Computed values

(001)-oriented Hf3C2O surface (No. 71) | r2SCAN | vacuum work function: 2.00 eV
Li2MnSiS4 (No. 82) | r2SCAN | elastic shear modulus: 19 GPa | elastic modulus (E): 50 GPa
Sc2TiN3 (No. 139) | r2SCAN | energy width ΔE of the transparent range above the lowest plasmon resonance: 0.00 eV | width of the spectral range with hyperbolic behavior: 0.00 eV | C*ab: 13 | L*: 52 | red–green coordinate a*: -8 | colour coordinate b*: -9
MAX-phase V2GaC | r2SCAN | theoretical density: 6.44 g/cc | energy relative to the most stable decomposition products: -57 meV atom⁻¹ | electronic DOS g(EF): 0.59 per eV per atom [expt.: density = 6.39 g/cm³ (theoretical density from lattice parameters)]
MgZn4Te5 (I-4) | G0W0 with spin-orbit coupling | theoretical band gap: 2.48 eV
V3Al2C (No. 213) | r2SCAN | volume per atom: 12.2 A^3/atom
MgZrN2 (No. 141) | derived from AMSET without the carriers' screening of phonons (r²SCAN's bands fitted to HSE06's, with spin-orbit coupling), and from the phonons' Boltzmann equation (r²SCAN) | peak p-type ZT at 900 K with the lattice thermal conductivity scaled from 300 K: 0.276
HfZrTi10 (No. 187) | r²SCAN, with independent particles | optical constant k of the film at 365 nm: 3.12 | film RI at 365 nm: 2.45
NiRu3Al4 (No. 229) | r2SCAN | bulk modulus: 211 GPa
AgCd2InS4 (No. 8) | G0W0 with spin-orbit coupling | theoretical band gap: 1.30 eV
Sc2In3 (No. 83) | r2SCAN | volume per atom: 22.6 A^3/atom
Zn3In2Te6 (No. 146) | r2SCAN | optical dielectric constant calculated with r2SCAN: 8.26
Fe3Pd8 (No. 12) | PBEsol | average phonon-limited current spin polarization: 92 % | maximum current spin polarization in any direction (electron–phonon scattering only): 95 % | magnitude of the mean phonon-limited current spin polarization: 92 % | electron-phonon resistivity at 300 K along the direction of highest conductivity: 3.95 micro-ohm cm
Al2Ge2O7 (No. 15), temperature: 300 | Boltzmann equation in the hybrid HSE06 | average κL at 300 K (HSE06, BTE): 12.73 W m⁻¹ K⁻¹ | smallest principal value of the HSE06 BTE lattice thermal conductivity tensor at 300 K: 12.21 W m⁻¹ K⁻¹ | ratio of κL along the most conductive direction to that along the least conductive at 300 K (Boltzmann transport, HSE06): 1.07 | phonon ⟨Γ/ω⟩ at 300 K (HSE06, BTE): 1.23 % | fractional contribution of the wave-like channel to κph at T = 300 K (BTE, HSE06 force constants): 4.38 %
Sc3AsTe3 (No. 221), temperature: 300 | r²SCAN+rVV10 (remark: without scattering by electrons; metallic, and in good metals electrons carry most of the heat; the lattice part leaves out scattering by electrons, so may be too high) | lattice contribution to the thermal conductivity at 300 K, maximized over direction (Boltzmann equation, r2SCAN functional): 6.01 W m⁻¹ K⁻¹ | average lattice thermal conductivity κL at 300 K without isotope scattering (Boltzmann transport equation, r2SCAN): 6.13 W m⁻¹ K⁻¹ | BTE-calculated LTC along the a axis at 300 K using r2SCAN: 6.01 W m⁻¹ K⁻¹ | κ_lat,b (300 K, BTE, r2SCAN): 6.01 W m⁻¹ K⁻¹ | c-axis lattice thermal conductivity at 300 K from the Boltzmann transport equation with r2SCAN: 6.01 W m⁻¹ K⁻¹
Ce4ZrO10 (R-3m) | r²SCAN+rVV10 | elastic shear modulus: 87 GPa | elastic modulus (E): 228 GPa
Y3InO6 (No. 206) | r²SCAN, of the electrons alone, at long wavelengths | birefringence δ: 0.000 | optical refractive index: 1.968
V2Cu (P21/m) | OFR2 | E_f: 0.04 eV per atom
LuZrN2 (No. 166) | Eliashberg theory (on r²SCAN's linear response, with PBEsol's spin-orbit correction) | electronic heat capacity coefficient calculated with r2SCAN, after any correction for spin-orbit interaction: 3.37 mJ/(mol K²) | superconducting transition temperature from anisotropic Eliashberg theory in r2SCAN, including any correction for spin-orbit coupling: 2.8 K | electron-phonon coupling parameter λel-ph: 0.50 | isotropic Eliashberg Tc: 2.6 K | relative spread of the superconducting gap over the Fermi surface (r2SCAN, with any SOC correction): 36 % | London magnetic penetration depth of the defect-free crystal (r2SCAN plus any SOC correction): 38 nm
LaMgAg (No. 189), spin-orbit: if heavy | r2SCAN | logarithmically averaged phonon energy ħω_log: 8.6 meV | London magnetic penetration depth of the defect-free crystal (r2SCAN plus any SOC correction): 81 nm | r2SCAN superconducting coherence length in the clean limit, including any spin-orbit correction: 116 nm | relative spread of the superconducting gap over the Fermi surface (r2SCAN, with any SOC correction): 22 % | λep⟨(ħω)²⟩ in r²SCAN, including any correction for spin–orbit coupling: 87 meV²
Pr2Rh2Cu (C2/c), (110) surface | r2SCAN | vacuum work function: 2.47 eV
UCo2Ga (No. 194) | r2SCAN | elastic shear modulus: 52 GPa | elastic modulus (E): 134 GPa
Sn3Se4 (No. 166) | r²SCAN+rVV10 (remark: without scattering by electrons; metallic, and in good metals electrons carry most of the heat; the lattice part leaves out scattering by electrons, so may be too high) | BTE-calculated LTC along the a axis at 300 K using r2SCAN: 2.42 W m⁻¹ K⁻¹ | κ_lat,b (300 K, BTE, r2SCAN): 2.42 W m⁻¹ K⁻¹ | c-axis lattice thermal conductivity at 300 K from the Boltzmann transport equation with r2SCAN: 0.41 W m⁻¹ K⁻¹ | lattice contribution to the thermal conductivity at 300 K, maximized over direction (Boltzmann equation, r2SCAN functional): 2.42 W m⁻¹ K⁻¹
MgCdTe2 (No. 115) | a thermal average over PBEsol's bands (fitted to HSE06's, with spin-orbit coupling) | electron conductivity mass m*c from the HSE06 band structure: 0.161 m_e